Calculated properties

La3Pd4Zn7 (C2/m) by DFT (r2SCAN) => CIELAB lightness 82, a* (CIELAB colour) -1, CIE b* 9, chroma (C*_ab) 9
Co₈Fe₃Ga₅ (#166) by DFT (r2SCAN) => occupation n_4p per Ga atom 2.6, mean energy of the filled gallium 4p states measured from the Fermi level -4.18 eV
RbFeUS3 (Cmcm) by DFT (r2SCAN) => avg. Bader charge (Rb) 0.84 e, avg. Bader charge (Fe) 0.79 e, avg. Bader charge (U) 1.96 e, avg. Bader charge (S) -1.19 e
BBa₂Pd₆Si (#166) by DFT (r2SCAN) => electric field gradient V_zz at Ba -2.87 ×10²¹ V/m², EFG asymmetry (Ba) 0.00, Ba NQCC (absolute value) 16.4 MHz, position of the highest-frequency peak in the barium NQR spectrum 8.19 MHz, electric field gradient V_zz at Pd -8.51 ×10²¹ V/m², EFG asymmetry (Pd) 0.04
BaCCl₂N₂Yb (#8) by DFT (r2SCAN) => mean atomic volume 21 Å3/atom
C₄Hf₃Ta (#65) by DFT (r2SCAN) => occupation n_5d per Hf atom 2.8, occupation n_5d per Ta atom 3.5, occupation n_2p per C atom 3.4, mean energy of the filled carbon 2p states measured from the Fermi level -3.69 eV
In₄Sn₅ (#12) by DFT (r2SCAN) => abs. cross section per particle volume (small sphere in water, 400–700 nm) 4.6 μm²/μm³, abs. cross section per particle volume (small sphere in water, 700–1350 nm) 1.9 μm²/μm³
Ag₂NaRbSe₂ (#164) by DFT (r2SCAN) => non-SOC r2SCAN band gap 0.56 eV
B₂MgO₄ (#60) by DFT (r2SCAN) => electric field gradient V_zz at Mg -2.71 ×10²¹ V/m², EFG asymmetry (Mg) 0.01, Mg NQCC (absolute value) 13.1 MHz, position of the highest-frequency peak in the magnesium NQR spectrum 3.92 MHz, electric field gradient V_zz at B 2.74 ×10²¹ V/m², EFG asymmetry (B) 0.45
AgCu₃Sr₄ (#25) by DFT (r2SCAN) => interband part of Im ε(ω) at a photon energy of 0.5 eV 23, interband part of Im ε(ω) at a photon energy of 0.75 eV 42, interband part of Im ε(ω) at a photon energy of 1 eV 26, interband part of Im ε(ω) at a photon energy of 1.25 eV 17, interband part of Im ε(ω) at a photon energy of 1.5 eV 14, interband part of Im ε(ω) at a photon energy of 2 eV 10
C₂H₈Cl₃CuN (#2) by r2SCAN+rVV10 => elastic tensor component C11 18.4 GPa, elastic tensor component C12 12.4 GPa, elastic tensor component C13 9.7 GPa, elastic tensor component C22 25.6 GPa, elastic tensor component C23 10.4 GPa, elastic tensor component C33 29.1 GPa
AgCl₅Fe (#15) by r2SCAN+U+rVV10 => shortest Fe–Cl distance 2.18 Å, shortest Ag–Cl distance 2.44 Å
HfNaO₆SbSr (#216) by hybrid DFT (HSE06) => computed bandgap energy 5.5 eV
Al₂IrPd (#123) by DFT (r2SCAN) => N(E_F) including spin-orbit coupling 0.21 per eV per atom
Cr₂H₉Na₃ (#164) by DFT (r2SCAN) => electron DOS effective mass 1.7 m₀, effective density of states at the conduction band edge at 300 K 5.4e+19 per cm³, energy offset of the next same-spin conduction band 0.44 eV, hole effective mass 39 m₀, splitting between the top valence band and the next same-spin band 0.00 eV
MnPd₅Sb (#123) by DFT (r2SCAN) => abs. cross section per particle volume (small sphere in water, 400–700 nm) 16 μm²/μm³, abs. cross section per particle volume (small sphere in water, 700–1350 nm) 4.4 μm²/μm³